DFT results

Calculations on Ni2As (P-62m) with r2SCAN meta-GGA yield a mean surface energy of the equilibrium shape of 0.943 J/m², a share of the equilibrium shape on its main form of face of 35 %, a flatness of the equilibrium shape of 1.24, an elongation of the equilibrium shape of 1, a sphericity of the equilibrium shape of 0.95 and a formation energy of a 5 nm particle of -0.121 eV per atom. Calculations on a (103)-oriented LuAg$_{16}$Ga$_{7}$B$_{8}$Se$_{32}$ surface (I$\bar{4}$, #82) with r2SCAN meta-GGA (remark: may be polar) yield a surface energy of 0.50 J/m². With HSE06 hybrid DFT, we obtain for ilmenite-type ZnGeO$_{3}$ a calculated band gap of 4.37 eV. With r2SCAN meta-GGA, we obtain for SrPtIn (Pnma, #62) a density of 8.98 g/cm³, an energy above competing phases of -17 meV/atom, a cohesive energy of 4.17 eV/atom and a states at Fermi level of 0.48 per eV per atom. With HSE06, on the structure from r2SCAN, of the electrons alone, at long wavelengths, we obtain for GdBiO$_{3}$ (R$\bar{3}$, #148) a refractive index of 2.171 and a birefringence of 0.072. Calculations on DyAgTe$_{2}$ (P$\bar{4}$2$_{1}$m, #113) with derived from a search for surface states (r2SCAN+rVV10) (remark: 4f levels left out) yield a share of the crystal's semilocal gap that the face keeps of 100 %. With r2SCAN+U, we obtain for the (001) surface of CuNiMnO4 (P4122) (remark: may be polar) a surface energy of 1.21 J/m². Calculations on a (130)-oriented Ti$_{4}$CoN$_{2}$ surface (Cmcm, #63) with r2SCAN meta-GGA (remark: on (130), next to Co and Ti) yield a barrier to splitting adsorbed H2 in r2SCAN of 0.03 eV, an energy of H2's fragments side by side in r2SCAN of -2.28 eV and a transition-state energy for splitting H2 in r2SCAN of -0.35 eV. Calculations on the (110) surface of BaMn2Si2O7 (C2/c) with r2SCAN+U yield an ionization potential of 4.97 eV. With r2SCAN meta-GGA, we obtain for AgCrHfS$_{4}$ (Imma, #74) a formation energy of -1.20 eV per atom. Calculations on TiTc$_{2}$ (I4/mmm, #139) with r2SCAN meta-GGA yield a density of 9.23 g/cm³, an energy above competing phases of 18 meV/atom, a cohesive energy of 6.14 eV/atom and a states at Fermi level of 0.60 per eV per atom. Calculations on a (01$\bar{1}$1)-oriented MgPt$_{2}$Ga$_{2}$ surface (P$\bar{3}$m1, #164) with r2SCAN meta-GGA yield a surface energy of 1.01 J/m². With r2SCAN meta-GGA, we obtain for a (01$\bar{1}$2)-oriented ZnHfO$_{3}$ surface (R3c, #161) (remark: may be polar) a surface energy of 1.58 J/m². With r2SCAN+rVV10, we obtain for GaGeTe (R-3m) a density of 5.40 g/cm³ and a cohesive energy of 3.48 eV/atom. When it is measured, the density is 5.46 g/cm³ (rhombohedral, calculated from lattice parameters, X-ray). Calculations on MoNiP (P$\bar{6}$2m, #189) with r2SCAN meta-GGA yield an elongation of the equilibrium shape of 1.03, a flatness of the equilibrium shape of 1, a mean surface energy of the equilibrium shape of 1.94 J/m², a formation energy of a 5 nm particle of -0.392 eV per atom and a sphericity of the equilibrium shape of 0.94. With evGW0, we obtain for Tl$_{2}$Ag$_{2}$GeTe$_{4}$ (Fmm2, #42) a calculated band gap of 0.76 eV.